Simulation summary

formula  system  functional  remark  result
In-Ga-Zn oxide (amorphous, 2:1:1 metal atomic ratio)  O atom (bonded to 2 In, 1 Ga and 1 Zn; to 2 In and 1 Ga without the defect; 2.40 Å from the defect) at interstitial H (charge -1; as H on metal; nearest metals Ga at 1.8 Å, In at 2.0 Å, Zn at 2.5 Å, In at 3.1 Å and Ga at 3.2 Å)  HSE06 on r2SCAN geometries  such values missed their lab check; a learned potential made the glass; usually not the lowest form at this charge  ¹⁷O C_Q -3.09 MHz
amorphous InGaZnO4 of low density (4.75 g/cm³)  O atom (bonded to 1 In and 2 Ga; 2.98 Å from the defect) at an O vacancy holding two H (charge 0; as two H on metals; the missing O was bonded to 1 In, 1 Ga and 1 Zn; nearest metals Ga at 2.0 Å, Zn at 2.2 Å, In at 2.2 Å, Ga at 3.0 Å and Zn at 3.7 Å)  HSE06 on r2SCAN geometries  such values missed their lab check; a learned potential made the glass  ¹⁷O C_Q 5.23 MHz
In-Ga-Zn oxide (amorphous, 1:1:2 metal atomic ratio)  O atom (bonded to 2 In and 2 Zn at 2.03 to 2.12 Å), pristine, quenched model 6  r2SCAN with semicore states  such values missed their lab check; a learned potential made the glass  ¹⁷O C_Q -3.21 MHz
In-Ga-Zn oxide (amorphous, 1:3:6 metal atomic ratio)  O atom (bonded to 1 In and 3 Zn; 3.31 Å from the defect) at an O vacancy holding one H (charge -1; as H on metal; the missing O was bonded to 2 In, 1 Ga and 1 Zn; nearest metals In at 2.0 Å, Zn at 2.0 Å, Ga at 2.5 Å, In at 2.6 Å and Zn at 3.1 Å)  HSE06 on r2SCAN geometries  such values missed their lab check; a learned potential made the glass; the structure isn't a minimum in HSE06; metals trap two of the electrons, and in HSE06 such forms are almost never as stable as charge +1; includes a lasting rearrangement of the glass  ¹⁷O C_Q -2.44 MHz
In-Ga-Zn oxide (amorphous, 3:2:1 metal atomic ratio)  O atom (bonded to 1 In, 1 Ga and 1 Zn at 1.81 to 2.38 Å), pristine, quenched model 2  HSE06 on r2SCAN geometries  such values missed their lab check; a learned potential made the glass  ¹⁷O C_Q -3.84 MHz
amorphous In-Ga-Zn oxide (In:Ga:Zn = 2:1:2)  O atom (bonded to 3 In; 3.69 Å from the defect) at interstitial H (charge -1; as a hydroxyl; nearest metals Zn at 2.5 Å, In at 2.6 Å, Ga at 2.6 Å, Zn at 2.6 Å and Zn at 2.7 Å)  LAK on r2SCAN geometries  such values missed their lab check; a learned potential made the glass; it may ionize in a larger cell; metals trap two of the electrons, and in HSE06 such forms are almost never as stable as charge +1  ¹⁷O C_Q 5.79 MHz
In-Ga-Zn oxide (amorphous, 3:1:1 metal atomic ratio)  O atom (bonded to 2 In and 2 Zn; 2.60 Å from the defect) at interstitial H (charge +1; as a hydroxyl; nearest metals In at 2.5 Å, Zn at 2.6 Å, In at 2.8 Å, In at 2.8 Å and Zn at 2.8 Å)  r2SCAN  such values missed their lab check; a learned potential made the glass; includes a lasting rearrangement of the glass  ¹⁷O C_Q 2.25 MHz; electric field gradient asymmetry parameter 0.64
In-Ga-Zn oxide (amorphous, 2:2:1 metal atomic ratio)  O atom (bonded to 3 In and 1 Ga; 3.14 Å from the defect) at interstitial H (charge -1; as H on metal; nearest metals In at 1.8 Å, In at 2.1 Å, Ga at 3.3 Å, Zn at 3.4 Å and In at 3.6 Å)  LAK on r2SCAN geometries  such values missed their lab check; a learned potential made the glass; usually not the lowest form at this charge  ¹⁷O C_Q 1.54 MHz
Ga-Zn-O in the amorphous phase (Ga:Zn at. ratio 5:1)  O atom (bonded to 2 Ga and 1 Zn; 3.78 Å from the defect) at interstitial H (charge -1; as a hydroxyl; nearest metals Zn at 2.4 Å, Ga at 2.4 Å, Ga at 2.9 Å, Ga at 3.1 Å and Ga at 3.6 Å)  HSE06 on r2SCAN geometries  such values missed their lab check; a learned potential made the glass; metals trap two of the electrons, and in HSE06 such forms are almost never as stable as charge +1; includes a lasting rearrangement of the glass; the sign means little, as η is near 1  ¹⁷O C_Q 5.19 MHz
a-In2O3  O atom (bonded to 3 In; 2.79 Å from the defect) at an O vacancy holding two H (charge +2; as one H on metal and a hydroxyl; the missing O was bonded to 4 In; nearest metals In at 2.0 Å, In at 2.3 Å, In at 2.4 Å, In at 3.0 Å and In at 3.7 Å)  LAK on r2SCAN geometries  such values missed their lab check; a learned potential made the glass  ¹⁷O C_Q 5.06 MHz
amorphous In-Ga-Zn oxide (In:Ga:Zn = 10:1:1)  O atom (bonded to 3 In and 1 Ga; to 2 In, 1 Ga and 1 Zn without the defect; 3.64 Å from the defect) at an O vacancy (charge 0; the missing O was bonded to 2 In and 1 Ga; nearest metals In at 1.7 Å, In at 1.8 Å, Ga at 2.2 Å, In at 3.6 Å and Zn at 3.8 Å)  LAK on r2SCAN geometries  such values missed their lab check; a learned potential made the glass; it may ionize in a larger cell  ¹⁷O C_Q 1.61 MHz
In-Ga-Zn oxide (amorphous, 4:2:3 metal atomic ratio)  O atom (bonded to 3 In and 1 Zn; 2.47 Å from the defect) at interstitial H (charge -1; as H on metal; nearest metals Ga at 1.8 Å, In at 1.8 Å, Zn at 2.5 Å, In at 2.8 Å and Ga at 2.8 Å)  LAK on r2SCAN geometries  such values missed their lab check; a learned potential made the glass; usually not the lowest form at this charge  ¹⁷O C_Q 1.66 MHz
In-Ga-O in the amorphous phase (In:Ga at. ratio 1:1)  O atom (bonded to 2 In and 1 Ga; 2.58 Å from the defect) at interstitial H (charge +1; as a hydroxyl; nearest metals Ga at 2.4 Å, Ga at 2.5 Å, In at 2.5 Å, In at 2.6 Å and Ga at 3.1 Å)  HSE06 on r2SCAN geometries  such values missed their lab check; a learned potential made the glass  ¹⁷O C_Q 5.32 MHz
In-Ga-Zn oxide (amorphous, 1:4:1 metal atomic ratio)  O atom (bonded to 2 Ga and 1 Zn; 3.84 Å from the defect) at interstitial H (charge -1; as H on metal; nearest metals Zn at 1.6 Å, Ga at 1.8 Å, Ga at 2.7 Å, Ga at 3.4 Å and Ga at 3.4 Å)  HSE06 on r2SCAN geometries  such values missed their lab check; a learned potential made the glass; usually not the lowest form at this charge  ¹⁷O C_Q 5.39 MHz
In-Ga-Zn oxide (amorphous, 1:1:4 metal atomic ratio)  O atom (bonded to 1 Ga and 3 Zn; 2.93 Å from the defect) at an O vacancy holding one H (charge +1; as H on metal; the missing O was bonded to 2 Ga and 1 Zn; nearest metals Zn at 1.9 Å, Ga at 1.9 Å, Ga at 1.9 Å, Ga at 3.2 Å and Ga at 3.4 Å)  HSE06 on r2SCAN geometries  such values missed their lab check; a learned potential made the glass  ¹⁷O C_Q -3.31 MHz
Ga-Zn-O in the amorphous phase (Ga:Zn at. ratio 1:1)  O atom (bonded to 2 Ga and 1 Zn at 1.87 to 1.99 Å), pristine, quenched model 1  r2SCAN  such values missed their lab check; a learned potential made the glass  ¹⁷O C_Q -4.95 MHz; electric field gradient asymmetry parameter 0.89